{"compound": "L12 NbRh3", "method": "DFT (PBEsol)", "density of states N(E) averaged over approximately EF ± 0.4 eV [states/eV per atom]": 0.617}
{"compound": "Mo2S8TiV", "space_group": "#156", "method": "HSE06+D3(BJ)", "density of states N(E) averaged over approximately EF ± 0.4 eV [states/eV per atom]": 0.086, "spin polarisation near the Fermi level [%]": 9.76, "max. atomic spin moment ms [μB]": 1.107}
{"compound": "GaIr2SiSr2", "space_group": "#99", "system": "neutral iridium vacancy (VIr), 24-atom simulation cell", "method": "AM05", "density of states N(E) averaged over approximately EF ± 0.4 eV [states/eV per atom]": 0.522}
{"compound": "Fr2KCdF6", "space_group": "I4/m", "system": "Br substituting for F (site 1 of 2), 1 in 18", "method": "DFT (PBEsol)", "remark": "doubtful: the average over energy may be far from the value at the Fermi level itself, and can even change the other way", "density of states N(E) averaged over approximately EF ± 0.4 eV [states/eV per atom]": 0.692}
{"compound": "UAgCu4", "space_group": "F-43m", "system": "Hf substituting for U, 1 in 4", "method": "hybrid DFT (HSE06)", "remark": "not the ground state; doubtful: the cells may be in different spin or electronic states, so their differences needn't come from the stated change", "density of states N(E) averaged over approximately EF ± 0.4 eV [states/eV per atom]": 0.374, "spin polarisation near the Fermi level [%]": 3.94}
{"compound": "Ta2Mo3", "space_group": "R-3m", "system": "neutral Mo vacancy (next to 4 Mo and 4 Ta), 35-atom cell", "method": "MS-PBEl", "density of states N(E) averaged over approximately EF ± 0.4 eV [states/eV per atom]": 0.615}
{"compound": "Ge3Sn", "space_group": "#166", "method": "HSE03", "density of states N(E) averaged over approximately EF ± 0.4 eV [states/eV per atom]": 0.042}
{"compound": "CuGa6Pd5", "space_group": "#65", "method": "HISS", "density of states N(E) averaged over approximately EF ± 0.4 eV [states/eV per atom]": 0.235}